crystal & symmetry & system & method & result \\
\hline
Rh & #225 & randomly placed Nb atoms on Rh sites, c = 2.9/100 per lattice site & PBEsol & shortest distance from Nb to the nearest Nb 2.90 Å; shortest distance from Nb to the nearest Rh 2.58 Å; shortest distance from Rh to the nearest Rh 2.61 Å \\
Cu & Fm-3m & randomly placed Nb atoms on Cu sites, 2.9 per 100 lattice sites & PBEsol & shortest distance from Nb to the nearest Nb 2.57 Å; shortest distance from Nb to the nearest Cu 2.54 Å; shortest distance from Cu to the nearest Cu 2.43 Å \\
Mo & #229 & randomly placed Nb atoms on Mo sites, c = 6.0/100 per lattice site & PBEsol & shortest distance from Nb to the nearest Nb 2.74 Å; shortest distance from Nb to the nearest Mo 2.68 Å; shortest distance from Mo to the nearest Mo 2.66 Å \\